DFT results

Task: estimate the DFT-r2SCAN result for ordered Hf₀.₅Ti₀.₅N in C2/m.
Answer: minimum distance between any two atoms 2.056 Å

Task: estimate the DFT-r2SCAN result for Si2GeN4 in P21/m.
Answer: minimum distance between any two atoms 1.727 Å

Task: estimate the DFT-HSE06 result for the (100) surface plane of francium rubidium niobium telluride (Fr₂RbNbTe₄) in I4̄2m (film 18.4 angstroms in thickness).
Answer: minimum distance between any two atoms 2.592 Å

Q: What does DFT-HSE06 give for Pb₃SSeTe in P2₁/m?
A: The minimum distance between any two atoms is 2.655 Å.

Task: estimate the DFT-r2SCAN result for Zr₂N₂O in C2/m.
Answer: minimum distance between any two atoms 2.071 Å

Task: estimate the DFT-PBEsol result for iron chromium sulfide (FeCr₂S₄) in C2/m.
Answer: minimum distance between any two atoms 2.219 Å

Task: estimate the DFT-HSE06 result for lithium barium tantalum nitride (Li₃Ba₂TaN₄) in C2/c.
Answer: minimum distance between any two atoms 1.945 Å

Task: estimate the DFT-HSE06 result for nickel oxide (Ni₅O₈) in C2/m (remark: not the ground state).
Answer: minimum distance between any two atoms 1.819 Å

Q: What does DFT-r2SCAN give for intermetallic Zr₅Ru in C2/m?
A: The minimum distance between any two atoms is 2.729 Å.

Q: What does DFT-HSE06 give for Al₂NP in Cm?
A: The minimum distance between any two atoms is 1.896 Å.

Task: estimate the DFT-HSE06 result for In2F3 in C2/m.
Answer: minimum distance between any two atoms 2.169 Å

Task: estimate the DFT-HSE06 result for InGa2AlS6 in C2/c.
Answer: minimum distance between any two atoms 2.255 Å